DFT results

PtRh₂V₃(1 1 0) slab (No. 123), t_film = 5.7 Å; DFT (r2SCAN); surface energy 2.77 J/m2
Ni₂NbSi₂(1 0 0) slab (No. 139), t_film = 3.6 Å; DFT (r2SCAN); surface energy 2.43 J/m2
Au₃Ge₂(1 1 0) slab (No. 2), t_film = 8.9 Å; DFT-LDA (remark: doubtful: it includes the strain energy of another functional's geometry); surface energy 1.06 J/m2
Sr2Ru3O8 (C2/m), (110) surface, 16.2 Å film; DFT (r2SCAN); surface energy 0.96 J/m2
HfMn4As2 (P42/mnm), (001) surface, 9.4 Å film; MACE-MPA-0 (machine-learned potential); surface energy 1.53 J/m2
UBC(1 0 0) slab (No. 63), t_film = 5.4 Å; hybrid DFT (HSE06) (remark: doubtful: it includes the strain energy of another functional's geometry); surface energy 2.96 J/m2
InAg₃La₃(0 1 0) slab (No. 2), t_film = 11.2 Å; vdW-DF (remark: doubtful: it includes the strain energy of another functional's geometry); surface energy 0.84 J/m2
Ir₅WV₄(1 1 0) slab (No. 123), t_film = 7.7 Å; PET-MAD-S 1.6 (machine-learned potential); surface energy 3.26 J/m2
BaSbAs(11-20) slab (No. 156), t_film = 14.4 Å; r2SCAN+SOC (remark: doubtful: it includes the strain energy of another functional's geometry); surface energy 0.20 J/m2
ordered RuGe₀.₂Si₀.₈(1 1 0) slab (No. 123), t_film = 4.1 Å; N12 (remark: doubtful: it includes the strain energy of another functional's geometry); surface energy 2.05 J/m2
NaAsS₂(1 0 0) slab (No. 15), t_film = 13.2 Å; hybrid DFT (HSE06); surface energy 0.24 J/m2
Ti₂NbHfC₄(0 1 0) slab (No. 8), t_film = 6.3 Å; hybrid DFT (HSE06) (remark: doubtful: it includes the strain energy of another functional's geometry); surface energy 3.68 J/m2
FeMn₂Ge(1 1 0) slab (No. 216), t_film = 8.0 Å; HISS (remark: doubtful: it includes the strain energy of another functional's geometry); surface energy 0.31 J/m2
LiYS2 (I41/amd), (001) surface, 11.0 Å film; WC (remark: doubtful: it includes the strain energy of another functional's geometry); surface energy 0.61 J/m2
MoCrC (P3m1), (11-20) surface, 7.3 Å film; hybrid DFT (HSE06) (remark: doubtful: it includes the strain energy of another functional's geometry); surface energy 3.29 J/m2
LaBS₃(1 0 0) slab (No. 11), t_film = 10.0 Å; SevenNet-0 (machine-learned potential); surface energy 0.20 J/m2